{"compound": "Na2CuAlP2", "space_group": "Ibam", "method": "HSE06 hybrid DFT", "computed least direct gap [eV]": 2.16}